Formula; Space group; Case; Theory; Remark; Result
Ba₂CaO₃; C2/c, #15; under +3.6% shear between [001] and [010]; r²SCAN; -; "lowest zone-center optical phonon frequency (negative if imaginary) 44.39 cm^-1; relative permittivity ε_r (electronic contribution, averaged over directions) 3.710; zero-frequency electronic refractive index (directional average) 1.926"
Cd₃Hg₂Se₅; I4̄m2, #119; uniaxially strained by -1% along [100]; PBEsol; -; lowest zone-center optical phonon frequency (negative if imaginary) 20.23 cm^-1
Ca₂LaTaO₆; R3̄, #148; (0001) biaxial strain, ε = -0.8%; PBEsol; -; "lowest zone-center optical phonon frequency (negative if imaginary) 116.8 cm^-1; relative permittivity ε_r (electronic contribution, averaged over directions) 4.436; zero-frequency electronic refractive index (directional average) 2.106; n_e − n_o 0.003"
open-framework Si (Si24); Cmcm, #63; under +2.25% shear between [010] and [001]; spline MEAM (force field); -; lowest zone-center optical phonon frequency (negative if imaginary) 67.78 cm^-1
TaB; Cmcm, #63; uniaxially strained by -0.75% along [001]; optB88-vdW; -; lowest zone-center optical phonon frequency (negative if imaginary) 159.3 cm^-1
CuAgIn₂Se₂Te₂; P1, #1; under +2.25% shear between [010] and [100]; MACE-MPA-0 (machine-learned potential); -; lowest zone-center optical phonon frequency (negative if imaginary) 39.98 cm^-1
Nb₂VMn; Fm3̄m, #225; -; HSE06; doubtful: a missing or small moment may come from starting with too little spin, or none; lowest zone-center optical phonon frequency (negative if imaginary) 225.1 cm^-1
Co₄GaAlSn₂; Pmmm, #47; -; HSE12s; doubtful; lowest zone-center optical phonon frequency (negative if imaginary) -94.10 cm^-1
ZnMoO₄; P2₁/c, #14; -; HISS; -; lowest zone-center optical phonon frequency (negative if imaginary) 12.76 cm^-1
Na3BiSe4; I-42m; -; PBEsol; -; lowest zone-center optical phonon frequency (negative if imaginary) 26.86 cm^-1
Hf₂AuNi; Amm2, #38; -; SevenNet-0 (machine-learned potential); -; lowest zone-center optical phonon frequency (negative if imaginary) 66.81 cm^-1
Hg₃SSe₂; P3m1, #156; uniaxially strained by -2.4% along [112̄0]; r²SCAN; -; lowest zone-center optical phonon frequency (negative if imaginary) 15.06 cm^-1
NaGaO2; R-3m; +1% biaxial strain in the (0001) plane; r²SCAN; -; "lowest zone-center optical phonon frequency (negative if imaginary) 174.4 cm^-1; relative permittivity ε_r (electronic contribution, averaged over directions) 3.333; zero-frequency electronic refractive index (directional average) 1.826; n_e − n_o -0.187"
palmierite-type Ba3Nb2O8; R-3m; -; MACE-MPA-0 (machine-learned potential); -; lowest zone-center optical phonon frequency (negative if imaginary) -93.42 cm^-1
CaLiP; P6₃/mmc, #194; -; MACE-MPA-0 (machine-learned potential); -; lowest zone-center optical phonon frequency (negative if imaginary) 63.47 cm^-1
CdGeP₂ chalcopyrite; -; -1.5% strain along [001], no Poisson relaxation; PET-OMat-S (machine-learned potential); -; lowest zone-center optical phonon frequency (negative if imaginary) 61.67 cm^-1
NbZr₂CN₂; Imm2, #44; -; PBEsol; -; lowest zone-center optical phonon frequency (negative if imaginary) 166.4 cm^-1
1T-SnSe₂; P3̄m1, #164; under +3.38% shear between [112̄0] and [0001]; CHGNet 0.3.0+D3(BJ) (machine-learned potential); doubtful: it relaxed to a cell whose proportions differ from the given one's by over 8%; lowest zone-center optical phonon frequency (negative if imaginary) 79.50 cm^-1
Heusler HfCu2Al; Fm-3m; -; HSE06; -; lowest zone-center optical phonon frequency (negative if imaginary) 142.8 cm^-1
NaInTe2; P-4m2; -; PBEsol+D3(BJ); -; lowest zone-center optical phonon frequency (negative if imaginary) 25.16 cm^-1
Mg₂ZrPt₃; P4/mmm, #123; -; HSE06; -; lowest zone-center optical phonon frequency (negative if imaginary) 70.48 cm^-1
CuAlBr₄; I4̄, #82; -; r²SCAN; -; "lowest zone-center optical phonon frequency (negative if imaginary) 44.08 cm^-1; orientation-averaged phonon thermal conductivity at 300 K 0.562 W/(m·K); lattice thermal conductivity perpendicular to the c axis at 300 K 0.451 W/(m·K); c-axis κ_lat at 300 K 0.784 W/(m·K); κ_l,avg (300 K, no isotope scattering) 0.563 W/(m·K)"
LaMgAsO; P4/nmm; -; r²SCAN; -; lowest zone-center optical phonon frequency (negative if imaginary) 55.40 cm^-1
LaTeCl; P4/nmm; -; PET-OMAD-S (machine-learned potential); -; "lowest zone-center optical phonon frequency (negative if imaginary) 43.16 cm^-1; orientation-averaged phonon thermal conductivity at 300 K 1.065 W/(m·K); lattice thermal conductivity perpendicular to the c axis at 300 K 1.187 W/(m·K); c-axis κ_lat at 300 K 0.821 W/(m·K); κ_l,avg (300 K, no isotope scattering) 1.069 W/(m·K)"
Hg7Se5Te2; R3m; -; PBEsol; "metallic, and in good metals electrons carry most of the heat; the lattice part leaves out scattering by electrons, so may be too high"; "lowest zone-center optical phonon frequency (negative if imaginary) 12.90 cm^-1; orientation-averaged phonon thermal conductivity at 300 K 0.775 W/(m·K); lattice thermal conductivity perpendicular to the c axis at 300 K 0.699 W/(m·K); κ_l,avg (300 K, no isotope scattering) 0.776 W/(m·K)"
Cd4SnGeO8; C2/m; +1.5% biaxial strain in the (010) plane; MACE-MPA-0 (machine-learned potential); -; lowest zone-center optical phonon frequency (negative if imaginary) 61.88 cm^-1
NbV₂C₂; R3̄m, #166; -; PET-OMAD-S (machine-learned potential); -; lowest zone-center optical phonon frequency (negative if imaginary) 152.2 cm^-1
SrCaCu₂; Amm2, #38; -; PBEsol; -; "lowest zone-center optical phonon frequency (negative if imaginary) 104.3 cm^-1; electron-phonon mass enhancement parameter λ 0.210; 300 K electron mean free path 13.43 nm"
Sr₂Ca₂Bi₂S; I4/mmm, #139; uniaxially strained by -3% along [001]; PET-MAD-S 1.6 (machine-learned potential); -; lowest zone-center optical phonon frequency (negative if imaginary) 44.84 cm^-1
6H-SiC; P63mc; -; r²SCAN; -; lowest zone-center optical phonon frequency (negative if imaginary) 147.0 cm^-1
BaCa₄Cd; P4/mmm, #123; (001) biaxial strain, ε = +1.5%; AM05; -; lowest zone-center optical phonon frequency (negative if imaginary) 44.38 cm^-1
Ba2Te2SeS; P1; +2.4% biaxial strain in the (001) plane; r²SCAN; -; lowest zone-center optical phonon frequency (negative if imaginary) 35.20 cm^-1